First-principles data

r2SCAN run on La3Ni2P2N3 (I4/mmm), (103) surface, top layer half a plane of La, then La and Ni finished: work function = 3.0 eV